First-principles data

amorphous InGaZnO4 of low density (5.53 g/cm³), Ga atom (bonded to 4 O; 3.60 Å from the defect) at interstitial H (charge +1; as a hydroxyl; nearest metals In at 2.6 Å, In at 2.6 Å, In at 2.7 Å, Ga at 2.8 Å and Ga at 2.8 Å) | HSE06 on r²SCAN geometries (remark: such values missed their lab check; a learned potential made the glass; includes a lasting rearrangement of the glass) | ⁷¹Ga quadrupole coupling constant (C_Q) -26.3 MHz
amorphous SiO2 with 4.1 OH per nm², reaction C4H12NOSi* + H* → C4H13NOSi at a full inhibitor layer of bis(dimethylamino)dimethylsilane (bound by SiMe2(NMe2)2 + H* → SiC4H12N* + C2H7N; 2.1 per nm²), 1.45 nm² cell | transition-state theory on r²SCAN+rVV10 (remark: this method missed its lab check on layers' densities and losses; one patch of a glass that a learned potential made; the adsorbed product is no minimum; the slab has a lower form) | Arrhenius-form activation energy for release of the gaseous product from the surface at 250 °C 0.50 eV | log10 of the frequency factor for desorption of the gaseous product in s⁻¹ at 250 °C 17.8 | 250 °C desorption rate constant of the gaseous product, as log10(k/s⁻¹) 13.0